DFT results

Q: What does r2SCAN+rVV10 give for S/TiN(100) with 1.4 S atoms nm⁻² adsorbed on the originally clean surface (cell area 0.71 nm²) (remark: a rebuilt layer, which a real surface needn't reach; from a provisional projection)?
A: The mean S-Ti ICOHP (added S bonded to 1 Ti) is -6.80 eV and the mean S-Ti bond order ICOBI (added S bonded to 1 Ti) is 1.88.